compound & case & functional & remark & NQCC C_Q for ¹⁷O [MHz] \\
\hline
low-density amorphous InGaZnO$_{4}$ (5.24 g/cm³) & O atom (bonded to 1 In and 2 Ga at 1.81 to 2.20 Å), defect-free, quenched sample 4 & HSE06 on r2SCAN geometries & such values missed their lab check; a learned potential made the glass & 5.51 \\